DFT results

| formula | symmetry | method | result |
|---|---|---|---|
| C7H17CoF3N5O6S | P21 | r2SCAN+rVV10 | quadrupole coupling size (S) 4.58 MHz; highest NQR line (S) 2.35 MHz |
| Ba3AgBi2O9 | P-3m1 | DFT-r2SCAN | states at the Fermi level 0.26 per eV per atom |